Calculated properties

When a free-standing (110) slab, 1.44 nm thick, of cubic RuSi (Pm-3m, cubic) (number of atomic layers: 7, T: 300 K, transport axis: [001]) is calculated with RPBE on rescaled r²SCAN geometries (remark: not checked against measurements), the ballistic conductance per unit width G/W is 12.9 G₀/nm, the Sharvin conductance per unit area is 0.686 ×10¹⁵ S/m², the ballistic conductance per unit area relative to bulk is 1.54 and the fraction of bulk conductivity at the same constant scattering time is 1.09. We ran r²SCAN on rescaled PBEsol geometries on a free-standing (111) slab, 1.13 nm thick, of cubic Pt (Fm-3m, cubic) (5 layers of atoms, upper face decorated with ordered fluorine adatoms (7.5 nm⁻²), J ∥ [1-21], T = 300 K) (remark: not checked against measurements) and found that its ballistic Landauer conductance per unit width at μ − E_F = -0.2 eV is 22.5 G₀/nm, its ballistic Landauer conductance per unit width at μ − E_F = -0.1 eV is 22.1 G₀/nm, its ballistic Landauer conductance per unit width at μ − E_F = +0.1 eV is 18.5 G₀/nm and its ballistic Landauer conductance per unit width at μ − E_F = +0.2 eV is 16.1 G₀/nm.